At the r2SCAN level, KIn3 (space group I-4m2) shows a theoretical density of 4.63 g/cm3, an energy above the convex hull of competing phases of 50 meV atom⁻¹ and an atomisation energy per atom of 2.22 eV/atom.
According to r2SCAN+rVV10, Lu3RhO6 (space group Ia-3) has a magnetic moment per atom of 0.00 Bohr magnetons per atom.